First-principles data

Compound  Case  Theory  Shortest distance from the central hafnium atom to a ligand oxygen atom [Å]  Longest centre–ligand distance r_max(Hf–O) [Å]  R_Hf–N [Å]  Smallest angle between Hf–N and Hf–O bonds at the same Hf atom [°]  Largest ∠N–Hf–O [°]  O-Hf-O bond angle (min.) [°]
gaseous Hf(OMe)4(py)  name: tetramethoxo(pyridine)hafnium  ωB97X-D3(BJ)  1.941  1.985  2.435  80  177  98